DFT results

## monoclinic InTaO4, gap: G0W0
G0W0 from r2SCAN results
computed G0W0 direct quasiparticle gap: 5.90 eV

## CaZnSi2O6 clinopyroxene, gap: G0W0
G0W0 from r2SCAN results
computed G0W0 direct quasiparticle gap: 7.57 eV